First-principles data

- free-standing ZrO₂ slab (parent phase: polar orthorhombic Pca21, orientation: (111), cation layers: 6), polar axis c, with 1 × (OH⁻ added on the positive face and H⁺ added on the negative face), doped with 1 Si for Zr per 46 Å² cell, dopants in the outermost cation layer at the polarization's negative face: LDA on r2SCAN+rVV10 geometries (remark: not checked against measurements; includes a lasting rearrangement of the host; sensitive to the arrangement of H) doping-induced change in the vacuum level difference (positive polar surface minus negative polar surface) -0.78 eV
- free-standing (1̄11) slab of monoclinic (P21/c) Hf₀.₅Zr₀.₅O₂ with 6 cation layers, Hf and Zr in alternate planes, with 2 H2O taken up on each face, doped with 1 La for Hf and 1 interstitial H per 44 Å² cell, dopants in the outermost cation layer at the face with the higher vacuum level before doping: PBEsol on r2SCAN+rVV10 geometries (remark: not checked against measurements; sensitive to the arrangement of H) dopant-induced change in the vacuum energy difference across the slab (surface with higher E_vac before doping minus the opposite surface) -0.20 eV
- free-standing ZrO₂ slab (parent phase: polar orthorhombic Pca21, orientation: (001), cation layers: 6), polar axis c, each 1 by 2 cell of 53 Å² takes up 2 OH⁻ on the positive face and as many H⁺ on the negative, and has 1 O vacancy plus mid-film doping with 2 Dy for Zr: PBEsol on r2SCAN+rVV10 geometries (remark: not checked against measurements; the doped film is only metastable; includes a rearrangement of a face; sensitive to the arrangement of H; its sign can depend on which middle layer the dopants took) doping-induced change in the vacuum level difference (positive polar surface minus negative polar surface) -1.33 eV